DFT results

We ran rev-vdW-DF2//r2SCAN+rVV10 on the etch step (*Si)GeF3 + HF(g) → *SiH + GeF4(g) (HF breaking the last Ge-Si back bond) on Si(111):H (1 H per top Si) (computational cell spanning 1.15 nm² in the surface plane) (remark: not checked against measurements) and found that its adsorption energy E_ads before reaction (negative = exothermic) is -0.32 eV, its overall reaction energy (isolated reactants to isolated products) is 0.49 eV, its ΔE (separated reactants → adsorbed products) is 0.30 eV and its energy required to desorb the volatile reaction product is 0.19 eV.